Calculated properties

Q: What does MACE-MPA-0 (machine-learned potential) give for tetragonal W₂Ti (I4/mmm)?
A: The formation energy from the elements is -0.07 eV per atom.

Task: estimate the HSE06 hybrid DFT result for Hf substituting for Al in ScAlO3 perovskite (Pnma) (1 in 8) (remark: doubtful: differences from other cells or methods may come from unequal k-meshes, smearings or other settings).
Answer: largest on-site spin moment 0.183 Bohr magnetons

Task: estimate the DFT (PBEsol) result for the neutral Sb_{As} defect (site 1 of 4) in monoclinic Al₇As₄Sb₃ (Cm) (pure-element reservoirs, 28-atom supercell).
Answer: defect formation enthalpy ΔHf 0.64 eV

Q: What does PET-OMat-S (machine-learned potential) give for La2Cu3Al (P63/mmc)?
A: The bulk modulus K is 60 GPa.